{"compound": "LiTlCl4", "space_group": "C2/m", "system": "neutral Cl vacancy (next to 2 Li and 1 Tl), 36-atom cell, from the pure elements", "method": "SevenNet-0+D3(BJ) (machine-learned potential)", "formation energy [eV]": 0.79}
{"compound": "cubic CuO4Rh2", "system": "neutral Rh vacancy (V_Rh), vs. pure elements, 28 atoms/cell", "method": "GGA-PBEsol", "remark": "doubtful", "formation energy [eV]": 0.89}
{"compound": "Ni3RuSi4", "space_group": "R3", "system": "neutral Ni on the Ru site (Ni_Ru), vs. pure elements, 32 atoms/cell", "method": "GGA-PBEsol", "formation energy [eV]": 0.85}
{"compound": "ordered PtS0.2Se1.8", "space_group": "P3m1", "system": "neutral native Se interstitial (Se_i), vs. pure elements, 45 atoms/cell", "method": "rVV10", "remark": "doubtful: the cell, or its vacuum, may be too small for this result", "formation energy [eV]": 2.02}
{"compound": "S6SnTiZr", "system": "neutral Zr on the Sn site (Zr_Sn) in a sheet, vs. pure elements, 36 atoms/cell", "method": "vdW-DF3-opt1", "remark": "doubtful: it includes the strain energy of another functional's geometry", "formation energy [eV]": -4.02}
{"compound": "Au4La3Sr", "space_group": "P4/mmm", "system": "neutral La vacancy (V_La) (site 3 of 3), vs. pure elements, 32 atoms/cell", "method": "MS0", "remark": "doubtful: it includes the strain energy of another functional's geometry", "formation energy [eV]": 2.12}
{"compound": "Al3Ta5", "space_group": "Fmmm", "system": "neutral Al vacancy (V_Al) (9-fold site), 32-site supercell, μ_Al at the Al-rich limit", "method": "HSE", "remark": "doubtful: it includes the strain energy of another functional's geometry", "formation energy [eV]": 2.87}
{"compound": "CsFeO8S2", "space_group": "P-3", "system": "neutral O vacancy (V_O) (2-fold site), vs. pure elements, 36 atoms/cell", "method": "GGA-PBEsol", "remark": "not the ground state", "formation energy [eV]": 2.73}